Computed values

1. Al₂BP₂As (P3m1, #156): PET-MAD-S 1.6+D3(BJ) (machine-learned potential) bulk modulus 95 GPa